Simulation summary

NaBaP (F-43m, #216); GGA-PBEsol; calculated minimum direct band gap 1.613 eV
Cd4Sb2Se (I4/mmm); r²SCAN; mean atomic volume 30 Å³/atom
VCrGaC (P3m1, #156), 33% unlike-species pairs, P3m1 ordering; GGA-PBEsol; formation energy from the elements -0.4 eV per atom
Au6Al (R-3, #148); mBEEF; power reflection coefficient at 589 nm 68.40 %; extinction coefficient at 589 nm 3.302; refractive index n (λ = 193 nm) 1.703; extinction coefficient at 193 nm 1.574